At the rev-vdW-DF2 level, the transition state for diffusion of N into the Sc-terminated ScSi(010) surface (axes c < a < b, the most weakly bound atom of an adsorbed layer of 10.3 N atoms/nm² (6 per cell), with the others left on the surface, between its most stable site up to 2.15 Å deep and that 2.15 to 4.3 Å deep) shows a lower frequency of the two N modes orthogonal to the reaction coordinate in a rigid host of 442 1/cm and a ν_⊥(N) (higher of two modes perpendicular to the path, fixed host) of 633 1/cm.